Calculations on AlGa3N4 (P3m1) with DFT-PBEsol (remark: doubtful: the cell and its end members may not have kept one structure) yield a formation energy referenced to the P63mc phases of AlN and GaN of 5.203 meV/atom.